Computed values

We ran PET-OMat-S (machine-learned potential) on Sc₂AlN₃ (No. 71) and found that its bulk modulus is 209 GPa.

When TiCo₂Al₂ (No. 107) is calculated with MACE-MPA-0 (machine-learned potential), the bulk modulus is 149 GPa.

When Hg₂TeSe (No. 115) is calculated with PBE, the bulk modulus is 38 GPa.

We ran PBEsol on CsRbH₂ (No. 166) and found that its bulk modulus is 12 GPa.

When InGa₄AlN₆ (No. 156) is calculated with PET-OMat-S (machine-learned potential), the bulk modulus is 161 GPa.

When TaNbP₂ (No. 7) is calculated with PBE, the bulk modulus is 197 GPa.

We ran LDA on Ga3PAsSb (P3m1) and found that its bulk modulus is 70 GPa.

We ran PBEsol on MgScGaO₄ (No. 160) and found that its bulk modulus is 168 GPa.